Computed values

We ran r²SCAN on La$_{4}$AuGeO in Cmcm and found that its shortest La–O bond length is 2.44 Å, its shortest La–Au bond length is 2.93 Å and its shortest La–Ge bond length is 3.00 Å.